Computed values

| Compound | Space group | Case | Theory | Result |
|---|---|---|---|---|
| K2NaH3 (potassium sodium hydride) | P-3m1 | - | the Bethe-Salpeter equation (on r2SCAN's bands) | BSE binding energy of the lowest singlet exciton 1.052 eV; first bright exciton energy above S_1 0.000 meV; total oscillator strength f_tot of the first bright exciton 8.85 per nm³; f_osc (first bright exciton, optimal polarization) 13.3 per nm³; exciton singlet–triplet splitting 380.3 meV |
| Ga1 H4 N1 | Amm2 | - | the Bethe-Salpeter equation (on r2SCAN's bands) | BSE binding energy of the lowest singlet exciton 0.616 eV; energy of the first non-dark singlet exciton relative to the lowest singlet 616 meV |
| Li2 Mg2 O5 | P-3m1 | gap: G0W0 | the Bethe-Salpeter equation (on r2SCAN's bands) | BSE binding energy of the lowest singlet exciton 1.932 eV; energy of the first non-dark singlet exciton relative to the lowest singlet 0.000 meV; exciton singlet–triplet splitting 1098.3 meV |
| Li4TiCuP3 (lithium titanium copper phosphide) | Imm2 | gap: HSE06 | the Bethe-Salpeter equation (on r2SCAN's bands) | BSE binding energy of the lowest singlet exciton 0.169 eV; first bright exciton energy above S_1 0.000 meV; energy of the first non-dark singlet exciton relative to the lowest singlet 0.000 meV; total oscillator strength f_tot of the first bright exciton 0.20 per nm³; f_osc (first bright exciton, optimal polarization) 0.6 per nm³ |
| Cu2ZrBr6 (copper zirconium bromide) | P-3 | - | the Bethe-Salpeter equation (on r2SCAN's bands) | BSE binding energy of the lowest singlet exciton 0.648 eV; first bright exciton energy above S_1 0.000 meV; total oscillator strength f_tot of the first bright exciton 0.79 per nm³; exciton singlet–triplet splitting 38.0 meV |
| elpasolite Cs2KScCl6 | Fm-3m | - | the Bethe-Salpeter equation (on r2SCAN's bands) | BSE binding energy of the lowest singlet exciton 2.115 eV; first bright exciton energy above S_1 408 meV; total oscillator strength f_tot of the first bright exciton 1.11 per nm³; f_osc (first bright exciton, optimal polarization) 1.1 per nm³; exciton singlet–triplet splitting 131.0 meV |
| Li2CeBr4Cl2 | C2/m | - | the Bethe-Salpeter equation (on r2SCAN's bands) | BSE binding energy of the lowest singlet exciton 1.366 eV; first bright exciton energy above S_1 807 meV; total oscillator strength f_tot of the first bright exciton 0.15 per nm³; f_osc (first bright exciton, optimal polarization) 0.5 per nm³; exciton singlet–triplet splitting 1.8 meV |
| TlSnF3 (thallium tin fluoride) | Amm2 | - | the Bethe-Salpeter equation (on r2SCAN's bands) | BSE binding energy of the lowest singlet exciton 0.471 eV; first bright exciton energy above S_1 0.000 meV; total oscillator strength f_tot of the first bright exciton 0.18 per nm³; f_osc (first bright exciton, optimal polarization) 0.6 per nm³ |